Simulation summary

formula	symmetry	case	theory	remark	result
orthorhombic GeSBrCl	Pna21, no. 33	-	r²SCAN	-	bulk modulus 6 GPa
tetragonal molybdenum gallium boride Mo2GaB2	P4/mbm, no. 127	(100) slab	r²SCAN	-	work function φ 4.17 eV
monoclinic BaSc4SnSbTe4	P2/m, no. 10	-	r²SCAN	-	atomic volume 32.0 Å³/atom
LiAgInAlO4	P21/m	-	r²SCAN	-	high-frequency dielectric constant ε_∞ (r2SCAN) 4.37
tetragonal ordered NaIn0.5Ga0.5Te2	I-42m, no. 121	-	the study of doping limits (r2SCAN+rVV10, against HSE06's band edges)	-	p-type pinning level E_pin − E_VBM -0.17 eV; E_CBM − E_pin for n-type doping 0.02 eV
rhombohedral Sr3(BO3)2	R-3c, no. 167	-	the study of doping limits (r2SCAN, against HSE06's band edges)	-	p-type pinning level E_pin − E_VBM 0.53 eV; E_CBM − E_pin for n-type doping 0.77 eV
Ge3I4Br2	C2/m	-	HSE	-	calculated electronic band gap 2.56 eV
ZrTe3	P21/m	-	r2SCAN+rVV10	-	magnetization M 0.00 μ_B/atom
tetragonal zirconium silver hydride ZrAgH	P4/nmm, no. 129	(102) slab	r²SCAN	-	E_surf 1.42 J/m^2
tetragonal lutetium magnesium zirconium nitride Lu2MgZrN4	I4/mmm, no. 139	-	r²SCAN	-	magnetization M 0.00 μ_B/atom
monoclinic Sc3TeS	P21/m, no. 11	(10-1) slab	r²SCAN	-	E_surf 0.82 J/m^2
Co2Ni	Pnma	-	r²SCAN	-	formation energy 0.00 eV/atom
monoclinic La5Se5S2	C2/m, no. 12	(001) slab	r²SCAN	on the LaS side of (001), N next to La, H to S	r2SCAN NH3(g) dissociative chemisorption barrier 0.38 eV; energy barrier for NH3 dissociation from the molecularly adsorbed state (r²SCAN) 1.36 eV; r²SCAN transition state energy for dissociative chemisorption of NH3 0.38 eV; DFT-r2SCAN energy of side-by-side NH3 dissociation products 0.10 eV
orthorhombic Cs2Rb2PdTe2Cl2	Cmmm, no. 65	-	rev-vdW-DF2	-	atomic volume 34.6 Å³/atom
orthorhombic chromium protactinium oxide CrPaO5	Pbcm, no. 57	-	r²SCAN	-	ρ 6.43 g/cm3; energy above the convex hull of competing phases 13 meV/atom; crystal binding energy relative to isolated atoms 6.28 eV/atom
triclinic tantalum niobium oxide TaNb38O40	P1, no. 1	-	r²SCAN	-	energy above the convex hull of competing phases 33 meV/atom; N(E_F) 0.35 per eV per atom
tetragonal GeMo2O6	P42/mnm, no. 136	-	r²SCAN	-	bulk modulus 261 GPa
monoclinic Si16C15N	Pm, no. 6	-	r2SCANh	-	atomic volume 10.3 Å³/atom
triclinic ordered AgSn0.25Ge0.75PH3I2Br	P1, no. 1	-	HSE06 with spin-orbit coupling where it matters, averaged at 300 K, over all directions	-	avg. m_h* at the HSE06 level 0.38 m_e
SrAl12O19	P63/mmc	-	r²SCAN	-	formation energy -3.32 eV/atom
orthorhombic sodium calcium iridium oxide NaCaIr2O6	Pmmn, no. 59	-	r²SCAN	-	formation energy -1.55 eV/atom
rhombohedral intermetallic Ca3Ir2	R-3, no. 148	-	r²SCAN	-	bulk modulus 43 GPa
La2ZnSiN4	I-4	(211) surface	r²SCAN	perhaps lowered by a distortion	E_surf 0.94 J/m^2
monoclinic silver titanium niobium oxide AgTiNbO5	P21/m, no. 11	-	r²SCAN	-	atomic volume 13.8 Å³/atom